With DFT-r2SCAN, we obtain for a Si vacancy near the interface of nitrided SiO2 on 4H-SiC(11-20) (2.2 Å into the 4H-SiC from interface 1) (remark: one site in one model; a nearby site is lower; a lower state of another sort isn't counted; the same calculation in HSE06 missed its lab check) a trap energy E<sub>T</sub> − E<sub>V</sub> for the -2/-3 transition, with E<sub>V</sub> of 4H-SiC of 2.58 eV.